{"formula": "monoclinic In2Ga2Se3Te", "sg": "Cm, #8", "case": "-1% biaxial strain in the (100) plane", "xc": "SOGGA11-X", "computed direct band gap [eV]": 2.865}
{"formula": "cubic CsAu", "sg": "Fm-3m, #225", "xc": "optPBE-vdW", "computed direct band gap [eV]": 2.203}